Computed values

Formula; Space group; Functional; Remark; Volume [Å³/atom]
CuNi₂RuFe₂; #5; r2SCAN meta-GGA; doubtful; 11.8
SnAlS₂; #166; MACE-MPA-0 (machine-learned potential); -; 21.4
Cd₄Si₃GeP₄As₄; #1; SevenNet-l3i5 (machine-learned potential); -; 23.7
GeSnSTe; #8; DFT (PBEsol); -; 25.0
InAgSr; #189; DFT (PBEsol); -; 26.1
In6Ga4As3P5Sb2; Cm; DFT (PBEsol); -; 25.7
TaV3N3; C2/m; r2SCAN meta-GGA; -; 10.1
AlCuSeTe; #24; PET-OMat-S (machine-learned potential); -; 25.0